We ran r2SCAN on Fe13Pt3 (space group Pm-3m, cubic) and found that its calculated density is 10.74 g/cm³, its decomposition energy (negative if stable) is 9 meV per atom, its cohesive energy (E_coh) is 5.02 eV/atom and its electronic density of states at the Fermi level N(E_F) is 0.46 per eV per atom.
We ran r2SCAN on a neutral missing S atom (V_S) in Cu2CdSiSe2S2 (space group C2, monoclinic) and found that its change in total supercell magnetisation on introducing a vacancy is 0.00 μB.
We ran G0W0 with spin-orbit coupling on Be2SnSiAs4 (space group I-4, tetragonal) and found that its computed band-gap energy is 1.43 eV.
We ran r2SCAN+rVV10 on MgB7 (space group Imma) and found that its heat of formation is -0.16 eV/atom.
When a single rhodium impurity atom in Ti11RhB24 (space group R-3m, rhombohedral) is calculated with r2SCAN, the dopant heat of solution ΔH_sol is 1.23 eV, the dopant ΔH_sol at saturation is 2.10 eV, the ΔV per solute atom is 1.1 Å^3 and the dopant–vacancy binding energy is 0.78 eV.
When Nb3SeS3 (space group P63/m) is calculated with r2SCAN+rVV10, the net magnetization is 0.00 Bohr magnetons per atom.
When K2CuCl3 (space group Pnma, orthorhombic) is calculated with r2SCAN, the calculated density is 2.67 g/cm³, the decomposition energy (negative if stable) is 2 meV per atom and the cohesive energy (E_coh) is 3.28 eV/atom.
We ran r2SCAN on Ca2AgGa7 (space group P-4m2, tetragonal) (element: Ga) and found that its average screening contribution to the Ga 2p3/2 shift is 0.00 eV.
When Ge23O44(CO4) (space group C2, monoclinic) (compare: mixture) is calculated with PBEsol, the volume V from the PBE functional revised for solids (PBEsol) is 13.26 Å3/atom and the energy of formation ΔE_f (GGA-PBEsol) is -1.625 eV/atom.
When SnNb2Si(PO4)6 (space group R3, rhombohedral) is calculated with r2SCANh, the heat of formation is -2.54 eV/atom.
When SrRh3Sb2 (space group C2/m, monoclinic) is calculated with PBEsol, the modulus of rigidity (G) is 53 GPa and the Young's modulus is 140 GPa.
When PrInO3 perovskite is calculated with r2SCAN+rVV10, the heat of formation is -2.81 eV/atom.
When Co16Ru47Cd (space group Cm, monoclinic) is calculated with r2SCAN, the heat of formation is 0.15 eV/atom.
When Ba7Ca2Mn3V2O20 (space group R-3m, rhombohedral) is calculated with r2SCAN+U, the E_f(V_O) at the surface is 4.92 eV.
When the Sr2GaTaO6(001) surface (space group I4/m, tetragonal) is calculated with r2SCAN+rVV10 (remark: from the mean of two faces 2.2 eV apart; about 1.9 eV more on a face of like energy), the CBM depth below vacuum (semi-local functional) is 0.81 eV and the semilocal ionization energy is 5.44 eV.
When monoclinic Ga2S3 is calculated with r2SCAN, the r2SCAN electronic dielectric constant is 5.46. When Ga2S3 (γ, F-43m) is measured, the electronic permittivity is 5.8 (298 K, infrared reflectivity).
We ran r2SCAN+U on Li3FeHP2O8 (space group P-1, triclinic) and found that its calculated density is 3.13 g/cm³ and its decomposition energy (negative if stable) is 30 meV per atom.
We ran r2SCAN+D4 on As2SeS2 (space group R-3m, rhombohedral) and found that its E_exfol is 16.4 meV/Å^2 and its E_exf (no vdW term) is 3.84 meV/Å^2.
We ran r2SCAN+rVV10 on the Ag4SnSe5(112) surface (space group I4/m, tetragonal) and found that its γ_surf is 0.59 J m-2.
We ran PBEsol on Y4CdS2 (space group Cmcm) and found that its modulus of rigidity (G) is 33 GPa and its Young's modulus is 86 GPa.
We ran r2SCAN+U on the (001) surface of KLuMnWO6 (space group P21) and found that its VBM depth below vacuum is 2.86 eV.
When Ba12Sr3CaTi16O48 (space group I4mm, tetragonal) is calculated with r2SCANh, the computed band gap with SOC is 3.11 eV, the calculated density is 5.73 g/cm³ and the decomposition energy (negative if stable) is 11 meV per atom.
We ran r2SCAN on Nd2InTe (space group Fm-3m, cubic) and found that its average volume per atom is 29.6 Å3/atom.
When SrCu2O2 (space group I41/amd, tetragonal) is calculated with a learned potential, on slabs that it relaxed and DFT didn't, the ⟨γ⟩_Wulff (MLIP-relaxed slabs, not DFT-relaxed) is 0.95 J m-2, the percentage area of the dominant form in the equilibrium habit, from slabs optimised with a machine-learned interatomic potential and not DFT is 57 %, the equilibrium morphology flatness from MLFF-optimised slabs without DFT re-optimisation is 1, the Wulff shape elongation (MLIP-relaxed slabs, no DFT relaxation) is 1.07 and the sphericity of the equilibrium crystal shape from slabs relaxed with a machine-learning potential rather than DFT is 0.893.
We ran r2SCAN on Pd3PtAl3Si (space group R3, rhombohedral) and found that its modulus of rigidity (G) is 73 GPa and its Young's modulus is 193 GPa.
When TaV (space group Cmmm) is calculated with r2SCAN, the average volume per atom is 16.1 Å3/atom.
We ran r2SCAN+rVV10 on the AuAl31Bi16Sb16(210) surface (space group C2, monoclinic) and found that its γ_surf is 0.65 J m-2.
We ran r2SCAN on ScFe6Ge6 (space group P6/mmm, hexagonal) and found that its net magnetization is 0.00 Bohr magnetons per atom.
We ran HSE06 on Hg3Zn2TeSe4 (space group Imm2, orthorhombic) and found that its computed band-gap energy is 0.25 eV.
We ran HSE06+D3 on GeAs4Te7 (space group P-3m1, trigonal) and found that its highest Γ-point phonon frequency without LO–TO splitting (HSE06) is 218 cm⁻¹.
When PrCrThN3 (space group Imm2, orthorhombic) is calculated with r2SCAN+rVV10, the modulus of rigidity (G) is 114 GPa and the Young's modulus is 284 GPa.
We ran r2SCAN+rVV10 on the La3Ni4Al7(10-1) surface (space group C2/m, monoclinic) (alternate slab termination, spin-restricted) and found that its E_vac − E_F is 4.10 eV.